Compound	Symmetry	Functional	abs. cross section per particle volume (small sphere in water, 400–700 nm) [μm²/μm³]	abs. cross section per particle volume (small sphere in water, 700–1350 nm) [μm²/μm³]
dinickel silicide	P4/nmm	r2SCAN	17	4.6